The reaction SnH4(g) → SnH3* + H* (dissociative adsorption) at neighbouring atoms of two dimers in one row (bare Ge and bare Ge) on 2×1 reconstruction of the clean Ge(001) surface (2.56 nm² slab cell) was studied in r2SCAN+rVV10, where its formed Sn-Ge bond length in the final state (FS) equals 2.61 angstrom and its formed H-Ge bond length in the final state (FS) equals 1.55 angstrom.
The reaction SnCl4(g) → SnCl3* + Cl* (dissociative adsorption; SnCl3 goes to the Ge atom and Cl to the Si atom) at neighbouring atoms of two dimers in one row (bare Si and bare Ge) on otherwise hydrogen-covered silicon (001)-(2×1) surface (2.36 nm² slab cell) was studied in r2SCAN+rVV10, where its formed Sn-Ge bond length in the final state (FS) equals 2.62 angstrom and its formed Cl-Si bond length in the final state (FS) equals 2.08 angstrom.